DFT results

PbRa2 (Pnma) by HSE06 => calculated band gap 0.0 eV
Bi2GaAsTe6 (R3) by HSE06 => calculated band gap 0.9 eV